Formula	Space group	Method	Result
Cs₂O₂Pt	Cmcm	GGA-PBE	total magnetic moment per atom 0.00 Bohr magnetons per atom
Ag₂Cl₆Pt	Fm3̄m	r2SCAN+rVV10	calculated bandgap 1.58 eV
CaF₃Li	Cmcm	r2SCAN+rVV10	calculated density 3.24 g cm⁻³; decomposition energy (negative if stable) 65 meV per atom; E_coh per atom 5.09 eV/atom
O₆PbSr₂Te	C2/m	DD-r2SCANH with spin-orbit coupling	energy by which the lowest direct gap exceeds the band gap with the DD-r2SCANH functional 0.73 eV